Simulation summary

Q: What does PBEsol give for C₄NbSi₂W (P3m1, trigonal)?
A: The wavenumber of the lowest-lying optical phonon at the Brillouin zone centre (negative if imaginary) is 79.58 cm^-1.

Q: What does MACE-MPA-0 (machine-learned potential) give for O₈Ta₂W (Cm, monoclinic) (remark: doubtful)?
A: The wavenumber of the lowest-lying optical phonon at the Brillouin zone centre (negative if imaginary) is -65.99 cm^-1.

Task: estimate the PBEsol result for Hg3CdSe4 (R3m).
Answer: wavenumber of the lowest-lying optical phonon at the Brillouin zone centre (negative if imaginary) 19.41 cm^-1

Task: estimate the PBEsol result for B₄Nb (Immm, orthorhombic) (same cell size and shape as CrB₄).
Answer: wavenumber of the lowest-lying optical phonon at the Brillouin zone centre (negative if imaginary) 409.3 cm^-1

Q: What does HSE06 give for CoMn (Pmma, orthorhombic) (ε_biax = -0.5% in the (001) plane)?
A: The wavenumber of the lowest-lying optical phonon at the Brillouin zone centre (negative if imaginary) is 162.6 cm^-1.

Task: estimate the GFN1-xTB (tight binding) result for As₄Ga₅P (I-4m2, tetragonal) (same cell size and shape as In₅PAs₄).
Answer: wavenumber of the lowest-lying optical phonon at the Brillouin zone centre (negative if imaginary) 47.61 cm^-1

Q: What does PET-OMAD-S (machine-learned potential) give for Pb₇S₅Se₂ (R-3m, rhombohedral)?
A: The wavenumber of the lowest-lying optical phonon at the Brillouin zone centre (negative if imaginary) is 24.24 cm^-1.

Task: estimate the HSE06 result for B₂HfO₆Pb (R-3, rhombohedral).
Answer: wavenumber of the lowest-lying optical phonon at the Brillouin zone centre (negative if imaginary) 67.01 cm^-1

Q: What does PBEsol give for BaCuS₃Y (Cmcm, orthorhombic) ([001], [010] shear strain component = +1.12%)?
A: The wavenumber of the lowest-lying optical phonon at the Brillouin zone centre (negative if imaginary) is 61.78 cm^-1.

Task: estimate the MACE-MPA-0 (machine-learned potential) result for C₄Si₂TaTi (P3m1, trigonal).
Answer: wavenumber of the lowest-lying optical phonon at the Brillouin zone centre (negative if imaginary) 81.04 cm^-1

Task: estimate the r²SCAN result for AlGa₂Mo₃Sb₃ (Fmm2, orthorhombic) (ε_biax = -1.6% in the (100) plane).
Answer: wavenumber of the lowest-lying optical phonon at the Brillouin zone centre (negative if imaginary) 108.7 cm^-1

Q: What does MACE-MPA-0 (machine-learned potential) give for Ca₂Pd₃Zn (R-3m, rhombohedral)?
A: The wavenumber of the lowest-lying optical phonon at the Brillouin zone centre (negative if imaginary) is 68.37 cm^-1.